Calculated properties

Co6 Ni1 Sn2 Ta2 (space group P3m1); MACE-MPA-0 (machine-learned potential); formation energy -0.01 eV atom⁻¹
Cu1 In1 Sn1 Te4 (space group Imma); DFT (PBEsol); calculated bandgap 0.00 eV
Ca1 Co1 Ni1 Si2 (space group P42/mmc); HSE12; density of states within about 0.2 eV of the Fermi energy 0.384 states/eV per atom
Cu2ZnSnSTe3 (space group Cm); MACE-MPA-0 (machine-learned potential); average volume per atom 27.1 Å³/atom
Mn2FePtNi8 (space group Cm), +1.6% biaxial strain in the (100) plane, other dimensions held; HISS; density of states within about 0.4 eV of the Fermi energy 0.217 states/eV per atom; spin polarization near the Fermi level -11.51 %; maximum spin magnetic moment on a single atom 4.079 μ_B
hydrogen chloride (space group Pnma); rev-vdW-DF2; hole conductivity effective mass (directional harmonic mean) 1.566 m₀
LiIn2AsS2 (space group I-4m2); mBEEF; hole conductivity effective mass (directional harmonic mean) 0.375 m₀
ZrRuSi (space group P4/nmm); DFT-LDA (remark: doubtful: it includes the strain energy of another functional's geometry); relative energy vs. the Pnma polymorph 126.7 meV atom⁻¹
Ag1 Hg1 P1 S4 (space group I-4), on the lattice of NaHgPS4; DFT (PBEsol); effective mass of electrons 0.19 m₀
lithium gallate (space group P63/mmc); MACE-MPA-0 (machine-learned potential) (remark: without LO-TO splitting); highest optical phonon frequency at Γ 864 cm⁻¹
scheelite-type calcium molybdate, +1.6% biaxial strain in the (100) plane; DFT (PBEsol); effective mass of electrons 2.57 m₀
δ-Al3Ni2 (space group P-3m1); EAM (force field); average volume per atom 15.7 Å³/atom
Al3 Co1 Cu1 (space group I4mm); DFT (PBEsol); average volume per atom 12.8 Å³/atom
C2 W1 (space group R-3m), on the lattice of WB2; HSE06 hybrid DFT; density of states within about 0.2 eV of the Fermi energy 0.252 states/eV per atom; mean magnitude of the group velocity on the Fermi surface 9.201 10⁵ m/s
Co1 Fe1 Ni5 Pd4 (space group Cm), +1.5% biaxial strain in the (001) plane; DFT (PBEsol); distance from Co to its farthest first-shell neighbor 2.651 Å; relative change in the (001) interplanar spacing -1.474 %
Ni2 Sc1 Y5 Zn4 (space group C2/m), +3% biaxial strain in the (001) plane, other dimensions held; r2SCAN+rVV10+SOC; density of states within about 0.4 eV of the Fermi energy 0.670 states/eV per atom
Na2HfCl4Br2 (space group C2/m); r2SCAN meta-GGA (remark: doubtful); effective mass of electrons 2.36 m₀
Cs2 Mn1 O4 Rb1 (space group Imm2), spins parallel; PBEsol+U; average volume per atom 21.9 Å³/atom
CH3SiNO (space group Pnma), at 2 GPa; evGW0@r2SCAN; calculated bandgap 9.07 eV
Cd1 Co1 F5 (space group Immm); SevenNet-l3i5 (machine-learned potential); VRH shear modulus G 24.33 GPa; VRH Young's modulus 64.47 GPa; Poisson's ratio (Voigt–Reuss–Hill average) 0.325; isotropic aggregate VP 4.644 km/s; transverse sound velocity vt of the polycrystalline aggregate 2.365 km/s; elastic Debye temperature θD 323.4 K
Al2 As7 Ga5 In1 Sb1 (space group Pm), +1% uniaxial strain along [001], other dimensions held; DFT (PBEsol); E_strain 0.903 meV atom⁻¹; uniaxial normal stress (compression negative) 1.257 GPa
Ca2ZrPdO6 (space group Fm-3m); HSE06 hybrid DFT; formation energy -2.37 eV atom⁻¹
I10 K1 Li1 Sn4 (space group I422); DFT (PBEsol) (remark: doubtful); effective mass of electrons 0.31 m₀
VTeSe (space group P-3m1), on the lattice of SnTeSe; DFT-LDA; density of states within about 0.4 eV of the Fermi energy 1.161 states/eV per atom; spin polarization near the Fermi level 68.17 %; maximum spin magnetic moment on a single atom 1.761 μ_B
In2 K1 Na1 O2 (space group Cm); LAK; calculated smallest direct gap 0.937 eV
Ba1 Ca1 O6 Sn2 (space group P4/mmm); MACE-MPA-0 (machine-learned potential); VRH shear modulus G 80.13 GPa; VRH Young's modulus 202.3 GPa; elastic stiffness c11 262.8 GPa; elastic stiffness c12 87.46 GPa; elastic stiffness c13 77.54 GPa; elastic stiffness c33 266.6 GPa
As1 In4 N2 P1 (space group Amm2); r2SCAN meta-GGA; average volume per atom 20.8 Å³/atom
Lu1 Se4 Ta1 (space group P2/c); DFT (PBEsol); hole conductivity effective mass (directional harmonic mean) 0.255 m₀; median ħω of optical transitions 2.514 eV
Co2 Cu1 Pd2 (space group I4mm); HISS; net magnetization 0.85 Bohr magnetons per atom
Ag2 Ba1 P2 Sr1 (space group P-3m1); MS-PBEl; average volume per atom 25.1 Å³/atom
K2Rb2TeSe (space group Imma); MACE-MPA-0 (machine-learned potential); lowest q = 0 optical phonon frequency ν_opt (minus sign if imaginary) 43.15 cm⁻¹
Al2 As1 In1 P2 (space group P3m1); GFN1-xTB (tight binding); VRH shear modulus G 23.95 GPa; VRH Young's modulus 64.04 GPa; elastic stiffness c11 100.6 GPa; elastic stiffness c12 50.45 GPa; elastic stiffness c13 39.29 GPa; elastic stiffness c33 130.9 GPa